First-principles data

Compound  Symmetry  System  Functional  Remark  Result
Sr3Ta2SnO9  No. 123  -  PBE  -  density of states within about 0.4 eV of the Fermi level 0.200 states/eV per atom
RuCo2NiSi8  No. 10  biaxial ε∥ = -1%, (001) plane  PBE  -  density of states within about 0.4 eV of the Fermi level 0.339 states/eV per atom
B2 MnPd  Pm-3m  -1% uniaxial strain along [001]  LDA (VWN)  doubtful  density of states within about 0.4 eV of the Fermi level 0.625 states/eV per atom
SiMo4Ge7  No. 6  biaxial ε∥ = -0.5%, (001) plane  r2SCAN  -  density of states within about 0.4 eV of the Fermi level 0.119 states/eV per atom; energy relative to the unstrained cell 0.914 meV/atom; mean in-plane stress, positive in tension -1.882 GPa
WN  P63mc  +2% uniaxial strain along [0001], other dimensions held  PBEsol  -  density of states within about 0.4 eV of the Fermi level 0.413 states/eV per atom; energy relative to the unstrained cell 9.112 meV/atom; uniaxial stress, positive in tension 14.78 GPa
CdGeAs2  No. 8  -  r2SCAN  -  density of states within about 0.4 eV of the Fermi level 0.253 states/eV per atom
MnFeNi2  No. 47  at the lattice parameters of MnFePt2  optB86b-vdW  -  density of states within about 0.4 eV of the Fermi level 1.005 states/eV per atom; largest spin moment on one atom 3.547 μB
γ′-Fe4C  No. 221  FM ordering  PBEsol  -  density of states within about 0.4 eV of the Fermi level 0.973 states/eV per atom; spin polarisation near the Fermi level -49.58 %; largest spin moment on one atom 3.066 μB
Ti3MoS7Se  No. 156  +3.6% [11-20] uniaxial strain, lateral dimensions fixed  WC  doubtful  density of states within about 0.4 eV of the Fermi level 0.337 states/eV per atom
SbOH  No. 70  under 9 GPa pressure  PBE  -  density of states within about 0.4 eV of the Fermi level 0.253 states/eV per atom
Ti3VO8  No. 115  ε_[001] = -1.5%, uniaxial  PBE  doubtful: the average over energy may be far from the value at the Fermi level itself, and can even change the other way  density of states within about 0.4 eV of the Fermi level 0.244 states/eV per atom; spin polarisation near the Fermi level 86.53 %
In3Na5O4  No. 65  under 5 GPa pressure  PBE  -  density of states within about 0.4 eV of the Fermi level 0.258 states/eV per atom
RuFe2Pt  No. 123  biaxial ε∥ = -0.5%, (001) plane  PBEsol  -  density of states within about 0.4 eV of the Fermi level 1.048 states/eV per atom; largest spin moment on one atom 2.464 μB; energy relative to the unstrained cell 0.632 meV/atom; mean in-plane stress, positive in tension -1.206 GPa
TaVSi4  P2  +2% biaxial strain in the (100) plane, other dimensions held  r2SCAN  -  density of states within about 0.4 eV of the Fermi level 0.376 states/eV per atom
FeSb  No. 63  biaxial ε∥ = -0.8%, (001) plane  PBEsol  -  density of states within about 0.4 eV of the Fermi level 0.836 states/eV per atom; largest spin moment on one atom 1.394 μB; energy relative to the unstrained cell 1.546 meV/atom; mean in-plane stress, positive in tension -1.812 GPa
WMoTe4  P21/m  -  LDA  -  density of states within about 0.4 eV of the Fermi level 0.341 states/eV per atom
Nb3WO8  No. 71  ε_[010] = -1.5%, uniaxial  PBEsol  -  density of states within about 0.4 eV of the Fermi level 0.467 states/eV per atom; energy relative to the unstrained cell 4.447 meV/atom; uniaxial stress, positive in tension -7.817 GPa
WMoB4  No. 166  biaxial ε∥ = +1.5%, (10-10) plane  PW91  -  density of states within about 0.4 eV of the Fermi level 0.295 states/eV per atom
Ga4Al4N3As5  No. 6  -  PBEsol  -  density of states within about 0.4 eV of the Fermi level 0.086 states/eV per atom
TaSiC2  No. 156  ε_[11-20] = -1.5%, uniaxial  LDA  -  density of states within about 0.4 eV of the Fermi level 0.352 states/eV per atom; energy relative to the unstrained cell 2.930 meV/atom; uniaxial stress, positive in tension -5.128 GPa
NbMoN2  No. 164  -  r2SCAN  doubtful: the cell's symmetry or starting geometry may have kept it from a lower structure  density of states within about 0.4 eV of the Fermi level 0.378 states/eV per atom
Fe3Co4Ni5  No. 25  shear strain of +3.6% between the [001] and [010] directions  PBEsol  -  density of states within about 0.4 eV of the Fermi level 0.891 states/eV per atom; spin polarisation near the Fermi level -45.14 %; largest spin moment on one atom 2.735 μB; energy relative to the unstrained cell 6.385 meV/atom; shear stress 5.465 GPa
Co2Ni2Cu4Al7  No. 156  biaxial ε∥ = -3.6%, (0001) plane  PBE  -  density of states within about 0.4 eV of the Fermi level 0.661 states/eV per atom; spin polarisation near the Fermi level -46.49 %; largest spin moment on one atom 1.362 μB; mean in-plane stress, positive in tension -10.82 GPa
Ga3SbB2N6  No. 156  -  SCAN  -  density of states within about 0.4 eV of the Fermi level 0.196 states/eV per atom